First-principles data

Within TASK on r²SCAN geometries, rutile GeO2 (P42/mnm) with W on 2.08% of the Ge sites (7.5×10²⁰ cm⁻³) (periodic array of neutral dopants, at the undoped r2SCAN lattice, site symmetry mmm, no spin-orbit coupling) (remark: not checked against measurements; another form is close in energy, and other methods may prefer it) is found to have a computed mean position of the lowest impurity band in the majority spin channel within the gap above E$_{VBM}$ of 1.93 eV, a computed lower edge of the lowest majority-spin in-gap impurity band relative to the VBM of 1.93 eV, a computed majority-spin lowest impurity band in the gap, top above the valence band maximum of 1.94 eV, an occupation of the lowest majority-spin impurity-derived band between the VBM and CBM of 100 %, a W contribution to the lowest impurity band within the band gap, majority-spin channel of 78 % and a share of the lowest majority-spin impurity band in the gap residing on W's neighboring atoms of 7 %. Within r²SCAN, 4H-SiC (P63mc) with Mn on 6.25% of the C sites (3.0×10²¹ cm⁻³) (periodic array of neutral dopants, site beside 4 Si (hexagonal), at the undoped r2SCAN lattice, site symmetry m, no spin-orbit coupling) (remark: not checked against measurements; another form is close in energy, and other methods may prefer it) is found to have a computed mean position of the lowest impurity band in the majority spin channel within the gap above E$_{VBM}$ of 0.45 eV, a computed lower edge of the lowest majority-spin in-gap impurity band relative to the VBM of 0.12 eV, a computed majority-spin lowest impurity band in the gap, top above the valence band maximum of 0.73 eV, an occupation of the lowest majority-spin impurity-derived band between the VBM and CBM of 100 %, a Mn contribution to the lowest impurity band within the band gap, majority-spin channel of 65 % and a share of the lowest majority-spin impurity band in the gap residing on Mn's neighboring atoms of 12 %.